We ran r2SCAN+U on the (100) face of BaLu2MnO5 (Pnma) and found that its γ_surf is 1.1 J m-2.
When the (010) face of CdCsDyTe3 (Cmcm) (another termination) is calculated with r2SCAN+rVV10 (remark: may be polar), the γ_surf is 0.6 J m-2.
We ran DFT-r2SCAN on the (11-1) face of Ba3Ge2N6Sr2 (C2/c) and found that its γ_surf is 0.7 J m-2.
We ran DFT-r2SCAN on the (310) face of NW7 (I4/m) and found that its γ_surf is 3.0 J m-2.
When the (203) face of AgBr2 (P4/nmm) is calculated with r2SCAN+rVV10 (remark: perhaps lowered by a distortion), the γ_surf is 0.3 J m-2.
We ran DFT-r2SCAN on the (041) surface of CsYZnTe3 (Cmcm) and found that its γ_surf is 0.3 J m-2.
When the (31-2) face of BiPPb2Sn2Te4 (Cm) is calculated with DFT-r2SCAN, the γ_surf is 0.2 J m-2.
We ran DFT-r2SCAN on the (1-10) face of As4Br2Cl4F7K3O (P1) and found that its γ_surf is 0.1 J m-2.
We ran DFT-r2SCAN on the (01-18) face of HLi4 (R-3m) (remark: perhaps lowered by a distortion) and found that its γ_surf is 0.4 J m-2.
When the (010) face of CaH3K (Pnma) is calculated with DFT-r2SCAN, the γ_surf is 0.4 J m-2.
When the (110) face of Ru3V (Pm-3m) is calculated with DFT-PBEsol, the γ_surf is 3.0 J m-2.
When the (110) face of BaGeLi2Se4 (I-42m) is calculated with r2SCAN+rVV10, the γ_surf is 0.6 J m-2.